According to PET-MAD-S 1.6 (machine-learned potential), a neutral Al vacancy (next to 2 As and 2 Sb) in GaAl4As3Sb2 [Cm] (30-atom cell, from the pure elements) has an E_f of 3.0 eV.